Calculated properties

- Ga₄Al₃P₃Sb₄ (R3m), shear strain of +4.5% between the [0001] and [11̄00] directions: SevenNet-l3i5 (machine-learned potential) E_strained − E_unstrained 4.001 meV/atom, shear stress τ 1.107 GPa
- RbBrF₆ (R3̄m), +3% (101̄0) biaxial strain, out-of-plane dimension fixed: r2SCAN E_strained − E_unstrained 3.478 meV/atom, mean in-plane stress (negative in compression) 1.004 GPa
- Cr3Si-type Nb₃Si, (001)-plane biaxial strain: +2%: PET-OMAD-S (machine-learned potential) E_strained − E_unstrained 11.93 meV/atom, mean in-plane stress (negative in compression) 5.763 GPa
- Sr2ZrTiO6 (C2/m), +1.6% biaxial strain in the (001) plane, other dimensions held: MACE-MPA-0+D3(BJ) (machine-learned potential) E_strained − E_unstrained 7.575 meV/atom, mean in-plane stress (negative in compression) 5.596 GPa
- pyrochlore Lu₂Ti₂O₇, (001)-plane biaxial strain: -0.5%: PBEsol E_strained − E_unstrained 0.715 meV/atom, mean in-plane stress (negative in compression) -2.053 GPa
- NaZnSeH (R3̄m), (112̄0)-plane biaxial strain: +1.5%: PET-OMAD-S (machine-learned potential) E_strained − E_unstrained 1.552 meV/atom, mean in-plane stress (negative in compression) 0.905 GPa
- K₂RbBiF₆ (R3), +3% (112̄0) biaxial strain, out-of-plane dimension fixed: PBEsol E_strained − E_unstrained 6.065 meV/atom, mean in-plane stress (negative in compression) 1.451 GPa
- tialite (Al₂TiO₅), [001] axis strained uniaxially by +1%: PET-OMAD-S+D3(BJ) (machine-learned potential) E_strained − E_unstrained 0.769 meV/atom, axial stress under uniaxial loading (tensile positive) 2.389 GPa
- Au (Fm-3m), +2% uniaxial strain along [110]: WC (remark: doubtful) E_strained − E_unstrained 1.947 meV/atom
- PbSnSe₂ (P4/mmm), +1.6% (001) biaxial strain, out-of-plane dimension fixed: r2SCAN+SOC E_strained − E_unstrained 6.037 meV/atom, mean in-plane stress (negative in compression) 2.090 GPa
- Li₃TaSe₂Te₂ (Cmm2), [010] axis strained uniaxially by -0.75%: PET-OMat-S (machine-learned potential) E_strained − E_unstrained 0.074 meV/atom, axial stress under uniaxial loading (tensile positive) -0.089 GPa
- chalcopyrite CuBS₂, (100)-plane biaxial strain: +0.75%: PET-OMAD-S (machine-learned potential) E_strained − E_unstrained 0.834 meV/atom, mean in-plane stress (negative in compression) 1.291 GPa
- TiS₃ (Cmcm), (010)-plane biaxial strain: +1.5%: rVV10 E_strained − E_unstrained 3.822 meV/atom, mean in-plane stress (negative in compression) 2.053 GPa
- SnGeSi₄ (I4̄m2), (001)-plane biaxial strain: -0.75%: r2SCAN E_strained − E_unstrained 1.250 meV/atom, mean in-plane stress (negative in compression) -1.146 GPa
- Ba₂Mg₂SeS₃ (Pmm2), +2% strain along the [001] axis, no transverse cell relaxation: r2SCAN E_strained − E_unstrained 2.940 meV/atom, axial stress under uniaxial loading (tensile positive) 1.731 GPa
- MgAl₂O₄ spinel (Fd3̄m), (110)-plane biaxial strain: -3%: rigid-ion Morse (force field) E_strained − E_unstrained 19.26 meV/atom, mean in-plane stress (negative in compression) -10.84 GPa
- rhombohedral Al₄C₃ (R3̄m), [112̄0] axis strained uniaxially by +3%: PBEsol E_strained − E_unstrained 8.370 meV/atom, axial stress under uniaxial loading (tensile positive) 7.785 GPa
- Sc₃AsS₂Se₄ (Cm), [010] axis strained uniaxially by +0.75%: LDA E_strained − E_unstrained 0.412 meV/atom, axial stress under uniaxial loading (tensile positive) 0.824 GPa
- Ba₂WO₅ (Pnma), +3% strain along the [001] axis, no transverse cell relaxation: PET-MAD-S 1.6 (machine-learned potential) E_strained − E_unstrained 6.049 meV/atom, axial stress under uniaxial loading (tensile positive) 4.028 GPa
- In₂SbGaAlAs₅ (Cm), [001] axis strained uniaxially by +4.5%: PBEsol E_strained − E_unstrained 8.658 meV/atom, axial stress under uniaxial loading (tensile positive) 2.474 GPa
- Al₅N₂P₂Sb (R3m), [112̄0] axis strained uniaxially by +1.5%: r2SCAN E_strained − E_unstrained 0.428 meV/atom, axial stress under uniaxial loading (tensile positive) 0.858 GPa
- CaC2-type YC₂, [110] axis strained uniaxially by +1%: CHGNet 0.3.0 (machine-learned potential) E_strained − E_unstrained 0.690 meV/atom, axial stress under uniaxial loading (tensile positive) 1.484 GPa
- CdInAlSe₃Te (P1), +3.6% strain along the [100] axis, no transverse cell relaxation: r2SCAN E_strained − E_unstrained 5.330 meV/atom, axial stress under uniaxial loading (tensile positive) 1.591 GPa
- cristobalite-type BAsO₄ (I4̄), (110)-plane biaxial strain: +2.4%: PBEsol E_strained − E_unstrained 4.383 meV/atom, mean in-plane stress (negative in compression) 2.827 GPa
- B₃NP₂ (Imm2), [001] axis strained uniaxially by +3.6%: PBEsol E_strained − E_unstrained 14.45 meV/atom, axial stress under uniaxial loading (tensile positive) 13.75 GPa
- Mg₂Zn₃S₃Te₂ (R3m), +2% strain along the [11̄00] axis, no transverse cell relaxation: PBEsol E_strained − E_unstrained 2.660 meV/atom, axial stress under uniaxial loading (tensile positive) 1.753 GPa
- Al₂NP (P3m1), (112̄0)-plane biaxial strain: -0.8%: PET-OMat-S (machine-learned potential) E_strained − E_unstrained 1.448 meV/atom, mean in-plane stress (negative in compression) -1.924 GPa
- D03 Cu₃Al, [111] axis strained uniaxially by -0.75%: EAM (force field) E_strained − E_unstrained 0.564 meV/atom, axial stress under uniaxial loading (tensile positive) -2.246 GPa
- LiCdPTe₄ (I4̄), -2.4% strain along the [110] axis, no transverse cell relaxation: r2SCAN E_strained − E_unstrained 1.686 meV/atom, axial stress under uniaxial loading (tensile positive) -0.663 GPa
- InSb-I, [110] axis strained uniaxially by +1.2%: r2SCAN E_strained − E_unstrained 0.832 meV/atom, axial stress under uniaxial loading (tensile positive) 0.654 GPa
- ScAl₅N₆ (P4̄m2), (110)-plane biaxial strain: -1.6%: PBEsol E_strained − E_unstrained 4.468 meV/atom, mean in-plane stress (negative in compression) -4.062 GPa
- Zn₃SSe₂ (I4̄m2), (001)-plane biaxial strain: +2.4%: PET-MAD-S 1.6+D3(BJ) (machine-learned potential) E_strained − E_unstrained 6.149 meV/atom, mean in-plane stress (negative in compression) 1.892 GPa